DFT results

Formula; Symmetry; Case; Method; Remark; Elastic Debye temperature θD [K]
BaPdAs; P-6m2, no. 187; using the LiBaAs cell parameters; LDA; -; 220.0
ordered Cd0.4Zn0.6Te; R3m, no. 160; -; PBEsol; -; 191.5
ordered K0.6Li0.4I; Imm2, no. 44; -; PBEsol; -; 120.1
BaCa2Mg; P4/mmm; -; HSE06; -; 184.2
ZnCuPdSc; F-43m, no. 216; -; PBEsol; -; 267.9
VNi2Zn; P4/mmm; -; PBEsol; -; 469.5
Cs2Mg2PBi; P4mm, no. 99; -; PBEsol; -; 179.3
ordered Ca0.25Sr0.75S; P4/mmm, no. 123; -; PBEsol; -; 358.4
ordered NaAl0.5Ga0.5Se2; I-4, no. 82; -; PET-OMAD-S (machine-learned potential); -; 188.1
Cu3PdNi4; R-3m; -; MACE-MPA-0 (machine-learned potential); -; 405.9
InLi5F8; I-4m2, no. 119; -; PBEsol; -; 472.3
ZnAgPd; I4mm, no. 107; -; HSE12s; doubtful: it relaxed to a cell whose proportions differ from the given one's by over 8%; 231.4
Sr2MgNSb; P4/mmm; -; PBEsol; -; 350.4
Cu3RbO2; P-3m1, no. 164; -; PBEsol; -; 171.6
GaZn2LiSe4; I-42m, no. 121; -; PBEsol; -; 256.0
Al6TeO12; R-3, no. 148; -; r2SCAN; -; 820.2